DFT results

Crystal  Space group  Functional  Formation enthalpy [eV atom⁻¹]
Sn2MgAs2  R-3m, rhombohedral  vdW-DF-cx  -0.25
BeNi17Ge6  P4/nmm, tetragonal  r²SCAN  -0.25
CsTaN2  I-42d  r²SCAN  -1.13
VSnGaO5  P-1, triclinic  r2SCAN+U  -2.16
LiNi3AlO8  R-3m  r2SCAN+U  -1.44
Mg4Si3As6Te  R3, rhombohedral  r2SCANh  -0.49
MoAlO3  R3m, rhombohedral  r2SCAN+U  -2.65
NbZr7N8  Fm-3m, cubic  r²SCAN  -1.83